DFT results

## rock-salt MgO, temperature: 300, grain: 20
DFT-PBEsol results
PBEsol phonon thermal conductivity in the c direction at 300 K from the Boltzmann transport equation: 53.67 W/(m K)
observed: thermal conductivity 38 W/(m K) (polycrystal, 311 K, spectroscopically pure)

## AgLuMgTe3 (R3m, #160), temperature: 300
DFT-PBEsol results
PBEsol phonon thermal conductivity in the c direction at 300 K from the Boltzmann transport equation: 0.85 W/(m K)

## As2CaZn2 (P-3m1, #164), temperature: 300
DFT-PBEsol results
PBEsol phonon thermal conductivity in the c direction at 300 K from the Boltzmann transport equation: 3.19 W/(m K)

## Ru3IrSb9Te3 (R3), temperature: 300, grain: 50
DFT-PBEsol results
PBEsol phonon thermal conductivity in the c direction at 300 K from the Boltzmann transport equation: 12.56 W/(m K)

## AsCdSb (Pna21, #33), temperature: 300
DFT-PBEsol results
PBEsol phonon thermal conductivity in the c direction at 300 K from the Boltzmann transport equation: 2.93 W/(m K)

## BO4Ta (I41/amd, #141), temperature: 300
DFT-PBEsol results
PBEsol phonon thermal conductivity in the c direction at 300 K from the Boltzmann transport equation: 52.13 W/(m K)

## ReTeS (F-43m), temperature: 300
DFT-PBEsol results
PBEsol phonon thermal conductivity in the c direction at 300 K from the Boltzmann transport equation: 11.36 W/(m K)

## ScAlTeO6 (P312), temperature: 300
DFT-PBEsol results
PBEsol phonon thermal conductivity in the c direction at 300 K from the Boltzmann transport equation: 9.96 W/(m K)

## 2H-SZn, temperature: 300
DFT-PBEsol results
PBEsol phonon thermal conductivity in the c direction at 300 K from the Boltzmann transport equation: 41.29 W/(m K)
observed: SZn (phase not stated): thermal conductivity 0.26 W/(cm K), or 26 W/(m K) (300 K)